When alpha-AgSbS2 (space group C2/c) is calculated with HSE06, the theoretical minimum direct band gap is 2.14 eV. In experiments on AgSbS2 (C2/c), the band gap is 1.7 eV (miargyrite).
When trigonal intermetallic TaW8 (space group P-3m1) is calculated with r²SCAN, the bulk modulus K is 308 GPa.
When monoclinic vanadium telluride V2Te3 (space group C2/m) is calculated with r2SCAN+rVV10, the ρ is 6.56 g/cm^3, the formation energy with respect to competing phases is 37 meV/atom, the E_coh is 4.02 eV atom⁻¹ and the electronic density of states at the Fermi level N(EF) is 0.41 per eV per atom.
When orthorhombic CaPoO3 (space group Pna2_1) is calculated with r²SCAN, the lowest formation energy of an AB + BA antisite defect pair is 0.62 eV.
When monoclinic SrHf18C4N17 (space group C2/m) is calculated with r²SCAN, the magnetization M is 0.00 Bohr magnetons per atom.
We ran r²SCAN on Zr20Sb12N3I (space group P-31m) (remark: with spin-orbit coupling) and found that its formation energy with respect to competing phases is 66 meV/atom.
We ran r²SCAN on a (010)-oriented surface of orthorhombic copper telluride Cu2Te3 (space group Pmma) and found that its E_vac − EF is 4.94 eV.
When monoclinic Cs4Ni2Te5S (space group C2) is calculated with r2SCAN+rVV10, the bulk modulus K is 19 GPa.